crystal; symmetry; theory; elastic shear modulus [GPa]; Young's modulus E [GPa]
MnNiAl; No. 107; r²SCAN; 61; 158